Simulation summary

[r2SCAN+U] InTiVF6 (space group C2/c), (001) surface plane, half a layer of In termination above 3 F: outer atoms move out from slab middle (In) = -0.40 Å
[r²SCAN] alpha-Mg2V2O7, (001) surface plane, O (out of MgVO) termination above half a layer of O, MgV (out of MgVO) and O: outer atoms move out from slab middle (O) = 0.08 Å
[r²SCAN] La2ZnIrO6 (space group P21/c), (11-3) surface plane, O termination above 3 O: outer atoms move out from slab middle (O) = -0.20 Å
[r2SCAN+rVV10] C2H10CdCl4N2 (space group P21/c), (001) surface plane, HCl termination above H: outer atoms move out from slab middle (Cl) = 0.00 Å, outer atoms move out from slab middle (H) = -0.02 Å
[r2SCAN+U] Mg2Mn(PO4)2 (space group P21/c), (13-1) surface plane, O termination above O, O and O: outer atoms move out from slab middle (O) = -0.28 Å
[r2SCAN+rVV10] CsSmSiS4 (space group P212121), (011) surface plane, half a layer of S termination above half a layer of Sm, S, Si, half a layer of S and S: outer atoms move out from slab middle (S) = -0.10 Å
[r2SCAN+rVV10] Ba2HfTe2S2 (space group I4/mmm), (210) surface plane, Ba2HfTe2S2 termination above Ba2HfTe2S2: outer atoms move out from slab middle (Te) = 0.48 Å, outer atoms move out from slab middle (Ba) = -0.36 Å, outer atoms move out from slab middle (Hf) = -0.25 Å, outer atoms move out from slab middle (S) = -0.13 Å
[r²SCAN] lambda-WFe2, (10-10) surface plane, half a layer of Fe termination above 2 Fe and W2Fe: outer atoms move out from slab middle (Fe) = -0.15 Å